## missing oxygen atom near the interface of o-HfO2(100) on a-SiO2, 0.3 Å deep in the o-phase HfO2, relative to interface 1
TASK results
remark: one site in one model; the same calculation in HSE06 missed its lab check
transition level above valence band of orthorhombic HfO2 (0/-1): 4.66 eV
transition level above valence band of orthorhombic HfO2 (-1/-2): 4.61 eV